First-principles data

Formula	Space group	Case	Functional	Relative enthalpy ΔH vs. the P31 polymorph [meV/atom]
C2H5NO2	P1	P = 4 GPa	rVV10	-1.99